First-principles data

| Formula | Space group | Functional | Shear modulus [GPa] | Young's modulus [GPa] |
|---|---|---|---|---|
| yttrium bismuth oxide (Y3Bi13O24) | R3 | r²SCAN | 31 | 77 |